| Formula | Space group | Case | Method | Remark | Isotropic ¹⁷⁷Hf hyperfine coupling a [MHz] | Axial ¹⁷⁷Hf hyperfine coupling b (A∥ = a + 2b) [MHz] |
|---|---|---|---|---|---|---|
| monoclinic HfO2 | P21/c | Sr on Hf's site next to interstitial Cu, charge 0, spin 1/2, about C1 symmetry, nucleus: Hf with 7 O at 2.04 to 2.24 Å and 1 Cu at 2.55 Å, 2.55 Å from the atom with the most spin | HSE06 | hardly checked against measurements for such a metal; the isotropic part lacks core polarization | -5.69 | -0.29 |